crystal, symmetry, theory, heat of formation [eV/atom]
Pb4 Se1 Sn1 Te4, R3m, DFT (PBEsol), -0.39